DFT results

Task: estimate the LDA result for wurtzite Zn₀.₆₇Mg₀.₃₃O with scandium substituted on 4.17% of cation sites and a compensating cation-vacancy concentration of 2.08% of cation sites (stress-free, one quasi-random Zn29Mg16Sc2O48 cell, lowest unconstrained path found for polarization reversal in 48 formula units) (remark: not checked against measurements).
Answer: switching barrier 25.5 meV per formula unit

Q: What does r²SCAN give for La-doped polar orthorhombic HfO₂ (Pca2₁) with La on 6.25% of cation sites and charge-compensating vacancies on 1.56% of O sites ((111) film at +1% biaxial strain, one quasi-random Hf30La2O63 cell, uniform polarization reversal with oxygen crossing the cation planes, through Pbcm) (remark: not checked against measurements)?
A: The switching barrier is 168.0 meV per formula unit, the energy of the reversed state relative to the start, with the dopants left in place is 3.4 meV per formula unit and the spontaneous polarization (half the charge switched along c) is 69.3 μC/cm².

Task: estimate the r²SCAN result for polar Pca2₁ HfO₂ with cation-site fractions of 6.25% Ba and 6.25% Mo (stress-free, one quasi-random Hf28Ba2Mo2O64 cell, lowest unconstrained path found for polarization reversal in 32 formula units) (remark: not checked against measurements; the saddle is unconfirmed).
Answer: switching barrier 2.5 meV per formula unit

Task: estimate the r2SCAN+rVV10 result for Zn-doped polar orthorhombic ZrO₂ (Pca2₁) with Zn on 3.12% of cation sites and charge-compensating vacancies on 1.56% of O sites ((001) film at -2% biaxial strain, one quasi-random Zr31ZnO63 cell, uniform polarization reversal with oxygen crossing the cation planes, through Pbcm) (remark: not checked against measurements).
Answer: switching barrier 115.0 meV per formula unit, energy of the reversed state relative to the start, with the dopants left in place 0.0 meV per formula unit and spontaneous polarization (half the charge switched along c) 63.6 μC/cm²

Q: What does r²SCAN give for wurtzite ZnO with yttrium substituted on 12.5% of cation sites and a compensating cation-vacancy concentration of 6.25% of cation sites (stress-free, one quasi-random Zn39Y6O48 cell, lowest unconstrained path found for polarization reversal in 48 formula units) (remark: not checked against measurements)?
A: The switching barrier is 59.1 meV per formula unit.

Task: estimate the r2SCAN+rVV10 result for wurtzite Al₀.₆₇Sc₀.₃₃N alloyed with Zn and Ti at 8.33% and 8.33% of the cation sites, respectively (stress-free, one quasi-random Al24Sc16Ti4Zn4N48 cell, uniform polarization reversal through the layered hexagonal structure) (remark: not checked against measurements).
Answer: switching barrier 46.7 meV per formula unit, energy of the reversed state relative to the start, with the dopants left in place 10.7 meV per formula unit and spontaneous polarization (half the charge switched along c) 102.2 μC/cm²

Q: What does r2SCAN+rVV10 give for In-doped wurtzite GaN with In on 8.33% of cation sites ((0001) film at -2% biaxial strain, one quasi-random Ga44In4N48 cell, lowest unconstrained path found for polarization reversal in 48 formula units) (remark: not checked against measurements)?
A: The switching barrier is 129.8 meV per formula unit.

Q: What does LDA give for polar Pca2₁ HfO₂ with cation-site fractions of 3.12% Sr and 3.12% W (stress-free, one quasi-random Hf30SrWO64 cell, uniform polarization reversal with oxygen crossing the cation planes, through Pbcm) (remark: not checked against measurements)?
A: The switching barrier is 154.9 meV per formula unit, the energy of the reversed state relative to the start, with the dopants left in place is 0.5 meV per formula unit and the spontaneous polarization (half the charge switched along c) is 67.5 μC/cm².

Q: What does r2SCAN+rVV10 give for lanthanum- and cerium-doped Pca2_1 Hf₀.₅Zr₀.₅O₂ with the two dopants on 6.25% and 3.12% of the cation sites respectively and 1.56% of the O sites vacant for charge compensation (stress-free, one quasi-random Zr15Hf14La2CeO63 cell, uniform polarization reversal with oxygen crossing the cation planes, through Pbcm) (remark: not checked against measurements)?
A: The switching barrier is 136.8 meV per formula unit, the energy of the reversed state relative to the start, with the dopants left in place is 0.2 meV per formula unit and the spontaneous polarization (half the charge switched along c) is 68.6 μC/cm².

Task: estimate the GGA-PBEsol result for polar Pca2₁ HfO₂ with cation-site fractions of 3.12% Ba and 6.25% Nb (stress-free, one quasi-random Hf29Nb2BaO64 cell, uniform polarization reversal with the polar and spacer layers swapping roles) (remark: not checked against measurements; another path to the same state is lower).
Answer: switching barrier 70.1 meV per formula unit

Q: What does HSE06 on r2SCAN+rVV10 geometries give for wurtzite ZnO with hafnium substituted on 2.08% of cation sites and a compensating cation-vacancy concentration of 2.08% of cation sites (stress-free, one quasi-random Zn46HfO48 cell, lowest unconstrained path found for polarization reversal in 48 formula units) (remark: not checked against measurements)?
A: The switching barrier is 46.6 meV per formula unit.

Task: estimate the GGA-PBEsol result for Nd-doped polar orthorhombic HfO₂ (Pca2₁) with Nd on 6.25% of cation sites and charge-compensating vacancies on 1.56% of O sites ((111) film at +2% biaxial strain, one quasi-random Hf30Nd2O63 cell, uniform polarization reversal with oxygen crossing the cation planes, through Pbcm) (remark: not checked against measurements).
Answer: switching barrier 163.2 meV per formula unit, energy of the reversed state relative to the start, with the dopants left in place -1.3 meV per formula unit and spontaneous polarization (half the charge switched along c) 70.2 μC/cm²

Task: estimate the LDA result for Al₀.₆₇Sc₀.₃₃N:As (wurtzite, 4.17% of anion sites substituted) (stress-free, one quasi-random Al32Sc16N46As2 cell, lowest unconstrained path found for polarization reversal in 48 formula units) (remark: not checked against measurements).
Answer: switching barrier 67.8 meV per formula unit

Q: What does LDA give for wurtzite AlN alloyed with Zn and Zr at 16.7% and 16.7% of the cation sites, respectively ((0001) film at +1% biaxial strain, one quasi-random Al32Zn8Zr8N48 cell, uniform polarization reversal through the layered hexagonal structure) (remark: not checked against measurements)?
A: The switching barrier is 224.1 meV per formula unit, the energy of the reversed state relative to the start, with the dopants left in place is -8.0 meV per formula unit and the spontaneous polarization (half the charge switched along c) is 112.9 μC/cm².

Task: estimate the LDA result for polar Pca2₁ Hf₀.₅Zr₀.₅O₂ with cation-site fractions of 6.25% Mg and 12.5% Ta (stress-free, one quasi-random Hf13Zr13Ta4Mg2O64 cell, uniform polarization reversal through the tetragonal structure) (remark: not checked against measurements; the tetragonal structure is distorted).
Answer: switching barrier 55.3 meV per formula unit, energy of the reversed state relative to the start, with the dopants left in place -7.2 meV per formula unit and spontaneous polarization (half the charge switched along c) 55.8 μC/cm²

Q: What does HSE06 on r2SCAN+rVV10 geometries give for polar orthorhombic (Pca21) HfO2 with Sr on 6.25% of the cation sites and compensating vacancies on 3.12% of the O sites ((001) film at 0% biaxial strain, one quasi-random Hf30Sr2O62 cell, uniform polarization reversal with oxygen crossing the cation planes, through Pbcm) (remark: not checked against measurements)?
A: The switching barrier is 167.0 meV per formula unit.

Q: What does GGA-PBEsol give for Pca21 ZrO₂ with S replacing 3.12% of the anions (stress-free, Zr32O62S2 cell, uniform polarization reversal with the polar and spacer layers swapping roles) (remark: not checked against measurements)?
A: The switching barrier is 75.1 meV per formula unit, the energy of the reversed state relative to the start, with the dopants left in place is 34.4 meV per formula unit and the spontaneous polarization (half the charge switched along c) is 55.6 μC/cm².

Q: What does HSE06 on r2SCAN+rVV10 geometries give for Sc-doped polar orthorhombic HfO₂ (Pca2₁) with Sc on 6.25% of cation sites and charge-compensating vacancies on 1.56% of O sites ((111) film at -3% biaxial strain, one quasi-random Hf30Sc2O63 cell, uniform polarization reversal with the polar and spacer layers swapping roles) (remark: not checked against measurements)?
A: The switching barrier is 41.2 meV per formula unit.

Q: What does r2SCAN+rVV10 give for Tm-doped polar orthorhombic ZrO₂ (Pca2₁) with Tm on 6.25% of cation sites and charge-compensating vacancies on 1.56% of O sites (stress-free, one quasi-random Zr30Tm2O63 cell, lowest unconstrained path found for polarization reversal in 32 formula units) (remark: not checked against measurements)?
A: The switching barrier is 26.8 meV per formula unit.

Q: What does r²SCAN give for Hf₀.₅Zr₀.₅O₂:Ce (Pca2₁, Ce on 6.25% of cation sites) ((001) film at +3% biaxial strain, one quasi-random Hf15Zr15Ce2O64 cell, lowest unconstrained path found for polarization reversal in 32 formula units) (remark: not checked against measurements; the path passes a structure below both polar states; its saddle is one of uniform reversal)?
A: The switching barrier is 0.6 meV per formula unit.

Task: estimate the HSE06 on r2SCAN+rVV10 geometries result for polar orthorhombic (Pca21) ZrO₂ ((011) film at -2% biaxial strain, lowest unconstrained path found for polarization reversal in 32 formula units) (remark: not checked against measurements; the path passes a structure below both polar states).
Answer: switching barrier 24.1 meV per formula unit

Task: estimate the LDA result for Sr-doped polar orthorhombic Hf₀.₅Zr₀.₅O₂ (Pca2₁) with Sr on 3.12% of cation sites and charge-compensating vacancies on 1.56% of O sites ((001) film at 0% biaxial strain, one quasi-random Zr16Hf15SrO63 cell, uniform polarization reversal through the tetragonal structure) (remark: not checked against measurements).
Answer: switching barrier 52.3 meV per formula unit, energy of the reversed state relative to the start, with the dopants left in place 27.1 meV per formula unit and spontaneous polarization (half the charge switched along c) 50.9 μC/cm²

Task: estimate the HSE06 on r2SCAN+rVV10 geometries result for polar orthorhombic (Pca21) Hf0.5Zr0.5O2 with Ti on 12.5% of the cation sites ((111) film at -2% biaxial strain, one quasi-random Hf14Zr14Ti4O64 cell, lowest unconstrained path found for polarization reversal in 32 formula units) (remark: not checked against measurements).
Answer: switching barrier 23.2 meV per formula unit

Q: What does GGA-PBEsol give for wurtzite Al₀.₇₅Sc₀.₂₅N alloyed with Mg and Hf at 2.08% and 2.08% of the cation sites, respectively (stress-free, one quasi-random Al34Sc12HfMgN48 cell, lowest unconstrained path found for polarization reversal in 48 formula units) (remark: not checked against measurements)?
A: The switching barrier is 66.3 meV per formula unit.